Simulation summary

r2SCAN on PBEsol geometries predicts that randomly placed Si vacancies in VSi2 in P6222 (5.8 per 100 lattice sites, or 9% of the Si sites, begun with parallel moments) (remark: some moments ended antiparallel, which may not be the lowest order; this functional tends to overestimate metals' moments) has an average magnitude of the atomic magnetic moments of 0.04 μ_B and a largest local magnetic moment magnitude of 1.10 μ_B.
GGA-PBEsol predicts that vacancies created by randomly removing Ni atoms in cubic trinickel aluminide (Ni₃Al) in Pm3̄m, #221 (defect site fraction 5.8/100 overall, 8% on Ni sites, spin-polarized with FM initial guess) (remark: any ferromagnetism of this host is weak, and may not be real) has an average magnitude of the atomic magnetic moments of 0.12 μ_B and a largest local magnetic moment magnitude of 0.25 μ_B.
GGA-PBEsol predicts that vacancies created by randomly removing Co atoms in orthorhombic dicobalt silicide (Co₂Si) in Pnma, #62 (defect site fraction 6.2/100 overall, 9% on Co sites, spin-polarized with FM initial guess) (remark: any ferromagnetism of this host is weak, and may not be real) has an average magnitude of the atomic magnetic moments of 0.10 μ_B and a largest local magnetic moment magnitude of 0.51 μ_B.
GGA-PBEsol predicts that site-exchange disorder in cubic cobalt aluminide (CoAl) in Pm3̄m, #221 (degree of long-range order 0.91 on a scale from 0 (random) to 1 (ordered), ferromagnetic initial guess) (remark: from only two cells; a cell was relaxed with other moments than it ended with) has an average magnitude of the atomic magnetic moments of 0.09 μ_B and a largest local magnetic moment magnitude of 1.62 μ_B.
LDA on PBEsol geometries gives site-exchange disorder in tetragonal molybdenum disilicide (MoSi₂) in I4/mmm, #139 (degree of long-range order 0.50 on a scale from 0 (random) to 1 (ordered), ferromagnetic initial guess) (remark: the lattice partly rebuilt itself on relaxing; a cell changed shape, which a film might not allow; relaxed without spin) an average magnitude of the atomic magnetic moments of 0.00 μ_B and a largest local magnetic moment magnitude of 0.00 μ_B.
r2SCAN on PBEsol geometries predicts that antisite disorder in Al3V in I4/mmm (D022 structure, long-range order parameter 0.00, where 1 is ordered and 0 random, begun with parallel moments) (remark: some moments ended antiparallel, which may not be the lowest order; a cell changed shape, which a film might not allow; this functional tends to overestimate metals' moments) has an average magnitude of the atomic magnetic moments of 0.11 μ_B and a largest local magnetic moment magnitude of 1.46 μ_B.